{"compound": "α-cristobalite SiO2(101) with a single-silanol density of 4.9 nm⁻²", "system": "band of the antisymmetric Al-O stretch of OH bonded to Al (one mode per cell) at the reacting site before the step Al-O-H* + HfCl4 → Al-O-HfCl3* + HCl (earlier: AlMe3 monomer binds at O-H and loses Me as CH4, then H2O replaces the grafted group's Me with OH, releasing CH4 (twice)), 1.6 nm² cell", "method": "r²SCAN+rVV10", "avg. bond length (stretching bonds) [angstrom]": 1.723, "Cartesian IFC between the bonded atoms in the bond direction [eV/Å²]": 20.5, "relative weight of the specified vibration in the band [%]": 61}